Computed values

a free-standing (011) film of 3 cation layers cut from monoclinic (P21/c) Hf0.5Zr0.5O2 (Hf and Zr in alternate planes, bare) was studied in r2SCAN+rVV10 (remark: not checked against measurements), where its mean bond length of O bound to 2 cations (at the face with the lower vacuum level) equals 1.99 Å, its mean Bader charge of O bound to 2 cations (at the face with the lower vacuum level) equals -1.25 e, its mean bond length of O bound to 3 cations (at the face with the lower vacuum level) equals 2.17 Å and its mean Bader charge of O bound to 3 cations (at the face with the lower vacuum level) equals -1.33 e.

Within CCSD(T)//ωB97X-D3(BJ), the gas-phase dissociative electron attachment e⁻ + ZrMeCl → ZrMe + Cl⁻ (remark: not checked against measurements; a ground state's spin is unsure; spin-contaminated) is found to have a thermochemical threshold energy at 0 K of 1.56 eV.